{"formula": "ordered Cd0.5Zn0.5Te", "sg": "#156", "case": "point defect Te_Cd", "xc": "hybrid DFT (HSE06)", "E(+/2+) - E_VBM [eV]": 0.16, "E_CBM - E(+/2+) [eV]": 1.53, "E(0/+) - E_VBM [eV]": 0.42, "E_CBM - E(0/+) [eV]": 1.26, "E(2-/0) - E_VBM [eV]": 1.23, "E_CBM - E(2-/0) [eV]": 0.46}
{"formula": "ordered AlSb0.25As0.75", "sg": "#215", "case": "point defect Sb_Al", "xc": "r2SCAN+rVV10 with HSE06 band edges", "E(+/2+) - E_VBM [eV]": 0.62, "E_CBM - E(+/2+) [eV]": 0.74, "E(0/+) - E_VBM [eV]": 1.00, "E_CBM - E(0/+) [eV]": 0.35}
{"formula": "ZnErCsSe3", "sg": "#63", "case": "point defect Ba_Cs", "xc": "hybrid DFT (HSE06)", "remark": "4f levels left out", "E(-/+) - E_VBM [eV]": 2.83, "E_CBM - E(-/+) [eV]": 0.22}
{"formula": "CdTe", "case": "point defect Sb_Te", "xc": "r2SCAN+rVV10 with HSE06 band edges", "remark": "further charges may be stable", "E(-/0) - E_VBM [eV]": 0.52, "E_CBM - E(-/0) [eV]": 1.05, "measured": "CdTe (F-43m): defect level above the valence band 0.28 eV (single crystal, for Sb, acceptor, Sb on Te site, Hall effect), defect level above the valence band 103 meV (single crystal, for Sb, acceptor, Sb on Te site, temperature-dependent Hall)"}
{"formula": "CuYCaTeSe2", "sg": "#63", "case": "point defect V_Cu", "xc": "r2SCAN+rVV10 with HSE06 band edges", "E(-/0) - E_VBM [eV]": 0.03, "E_CBM - E(-/0) [eV]": 1.44}
{"formula": "SrAs2O6", "sg": "#162", "case": "point defect Ni_As", "xc": "hybrid DFT (HSE06)", "E(-/0) - E_VBM [eV]": 1.20, "E_CBM - E(-/0) [eV]": 4.39, "E(2-/-) - E_VBM [eV]": 3.86, "E_CBM - E(2-/-) [eV]": 1.73, "E(3-/2-) - E_VBM [eV]": 4.70, "E_CBM - E(3-/2-) [eV]": 0.89}
{"formula": "ordered Mg0.5Zn0.5Se", "sg": "#115", "case": "point defect V_Mg", "xc": "hybrid DFT (HSE06)", "remark": "further charges may be stable", "E(2+/3+) - E_VBM [eV]": 0.06, "E_CBM - E(2+/3+) [eV]": 2.88, "E(0/2+) - E_VBM [eV]": 0.69, "E_CBM - E(0/2+) [eV]": 2.25, "E(2-/0) - E_VBM [eV]": 1.16, "E_CBM - E(2-/0) [eV]": 1.78}
{"formula": "WZnN2", "sg": "#194", "case": "point defect Li_Zn", "xc": "hybrid DFT (HSE06)", "E(-/0) - E_VBM [eV]": 0.01, "E_CBM - E(-/0) [eV]": 0.95}
{"formula": "hexagonal perovskite NiBaO3", "case": "point defect Ba_Ni", "xc": "r2SCAN with HSE06 band edges", "E(2-/-) - E_VBM [eV]": 2.80, "E_CBM - E(2-/-) [eV]": 0.45}
{"formula": "cation-ordered wurtzite WZn3N4", "case": "point defect Zn_W", "xc": "hybrid DFT (HSE06)", "E(2+/3+) - E_VBM [eV]": 0.07, "E_CBM - E(2+/3+) [eV]": 3.77, "E(+/2+) - E_VBM [eV]": 1.46, "E_CBM - E(+/2+) [eV]": 2.38, "E(3-/2-) - E_VBM [eV]": 2.16, "E_CBM - E(3-/2-) [eV]": 1.69}
{"formula": "ZrO2", "sg": "Pca21", "case": "interstitial Ni", "xc": "r2SCAN with HSE06 band edges", "remark": "further charges may be stable", "E(0/+) - E_VBM [eV]": 3.80, "E_CBM - E(0/+) [eV]": 1.70, "E(2-/0) - E_VBM [eV]": 4.60, "E_CBM - E(2-/0) [eV]": 0.90}
{"formula": "HgAg2GeSeS3", "sg": "#8", "case": "point defect V_S, site multiplicity 4, Wyckoff letter b, coordinates 0.37, 0.28, 0.25", "xc": "r2SCAN with HSE06 band edges", "remark": "further charges may be stable", "E(0/2+) - E_VBM [eV]": 0.52, "E_CBM - E(0/2+) [eV]": 0.53}
{"formula": "Er2Ge2O7", "sg": "#92", "case": "point defect N_O, site multiplicity 8, Wyckoff letter b, coordinates 0.06, 0.66, 0.18", "xc": "r2SCAN with HSE06 band edges", "remark": "4f levels left out", "E(2+/3+) - E_VBM [eV]": 0.62, "E_CBM - E(2+/3+) [eV]": 5.15, "E(-/0) - E_VBM [eV]": 2.52, "E_CBM - E(-/0) [eV]": 3.25}
{"formula": "VTl3Se4", "sg": "#217", "case": "point defect Pb_Tl", "xc": "hybrid DFT (HSE06)", "E(0/+) - E_VBM [eV]": 1.33, "E_CBM - E(0/+) [eV]": 0.97, "E(-/0) - E_VBM [eV]": 1.47, "E_CBM - E(-/0) [eV]": 0.83}
{"formula": "ordered Hf0.5Zr0.5O2", "sg": "#7", "case": "Si_Hf–Si_Hf pair, alloy with ordered site occupancy", "xc": "PBE0", "remark": "the host may rearrange around Si_Hf–Si_Hf(+2)", "E(+/2+) - E_VBM [eV]": 1.12}
{"formula": "BaTeS3", "sg": "#62", "case": "point defect Ba_i", "xc": "r2SCAN+rVV10 with HSE06 band edges", "remark": "further charges may be stable", "E(0/2+) - E_VBM [eV]": 1.49, "E_CBM - E(0/2+) [eV]": 1.19}